{"formula": "NbVRh4Sn2", "sg": "Cmmm", "xc": "GGA-PBEsol", "remark": "not the ground state", "mixing energy relative to VRh2Sn and NbRh2Sn in the I4/mmm structure [meV per atom]": 4.291, "polycrystalline Poisson's ratio ν (Hill average)": 0.330, "aggregate compressional wave velocity VP [km/s]": 5.505, "isotropic aggregate VS [km/s]": 2.772, "θD^el [K]": 372.2}